{"compound": "Mn3ZnAl4", "space_group": "P4/nmm", "system": "(001) surface", "method": "learned potential, on a structure that it relaxed and DFT didn't", "adsorption energy of Cl by a learned potential, on a structure that it relaxed and DFT didn't [eV]": -1.21}